Calculated properties

We ran rev-vdW-DF2 on the band of the bend of OH bonded to Hf and Si (the higher in wavenumber of 2 such; one mode per cell) at the reacting site after the step Ta-O-H* + HfCl4 → Ta-O-HfCl3* + HCl (earlier: TaCl5 binds at O-H and loses Cl as HCl, then H2O replaces the grafted group's Cl with OH, releasing HCl (four times)) on Q³ α-cristobalite SiO2(101) surface (4.9 SiOH nm⁻²) (1.6 nm² cell) (remark: such values missed their lab check in r2SCAN+rVV10; the product may have lower forms) and found that its harmonic wavenumber is 1037 cm-1.